Pb5S4Te (space group I4/m), neutral Te-on-S antisite, 30-atom cell, from the pure elements by rVV10 (remark: doubtful: it includes the strain energy of another functional's geometry) → defect formation enthalpy ΔH_f 1.16 eV
In2AlP3 (space group P-3m1), neutral In vacancy, 24-atom cell, from the pure elements by PBEsol → defect formation enthalpy ΔH_f 2.14 eV
Sn2GeSi (space group No. 156), V_Sn⁰ (next to 1 Ge and 3 Si), in-plane strain: -0.75% biaxial, plane: (0001), cell size: 36 atoms, μ_i = μ_i(pure element) by PET-MAD-S 1.6 (machine-learned potential) → defect formation enthalpy ΔH_f 2.23 eV
Hf4S2Se3Te3 (space group P3m1), neutral Hf vacancy (site 4 of 4), 36-atom cell, from the pure elements by vdW-DF-cx (remark: doubtful: it includes the strain energy of another functional's geometry) → defect formation enthalpy ΔH_f 4.85 eV
LiPtIn2 (space group No. 225), V_Li⁰, vs. pure elements, 32 atoms/cell by PBE → defect formation enthalpy ΔH_f 0.32 eV
In3GaO6 (space group No. 146), V_In⁰ (site 1 of 3), vs. pure elements, 40 atoms/cell by PBEsol → defect formation enthalpy ΔH_f 8.22 eV
beta-trisilicon tetranitride, Si_i⁰, 28-atom supercell, N-rich conditions by PBEsol → defect formation enthalpy ΔH_f 8.89 eV
Mg4ZnO5 (space group C2/m), neutral O vacancy (next to 6 Mg), 30-atom cell, from the pure elements by vdW-DF (remark: doubtful: it includes the strain energy of another functional's geometry) → defect formation enthalpy ΔH_f 7.32 eV